First-principles data

We ran DFT-HSE06 on V_O near the interface of orthorhombic HfO2 with its (100) face on amorphous SiO2 (site in the amorphous SiO2 film, 5.7 Å off interface 1, CN = 2 (Si)) (remark: one site in one model; a metastable level; includes a wider rearrangement of the stack; this method missed its lab check) and found that its position of the +2/+1 level above the valence-band top of orthorhombic HfO2 is 3.07 eV, its ε(+2/+1) below the CBM of orthorhombic HfO2 is 2.96 eV, its E(+2/+1) − E_V, with E_V of amorphous SiO2 is 3.54 eV, its E_CBM(a-SiO2) − ε(+2/+1) is 3.93 eV, its position of the +1/0 level above the valence-band top of orthorhombic HfO2 is 1.83 eV and its ε(+1/0) below the CBM of orthorhombic HfO2 is 4.20 eV.